Formula & Space group & System & Theory & Result \\
\hline
Cu3In2ScO6 & C2/m & - & MACE-MPA-0 (machine-learned potential) & average volume per atom 14.0 Å^3/atom \\
monoclinic LuNbSe$_{6}$ & No. 6 & under an applied pressure of 2 GPa & PBE+D3(BJ) & cell parameter a 5.240 angstrom; length of lattice vector b 3.530 angstrom; length of lattice vector c 9.289 angstrom; density 7.208 g cm⁻³; mean NN distance 2.594 angstrom; d$_{min}$(Se–first shell) 2.431 angstrom \\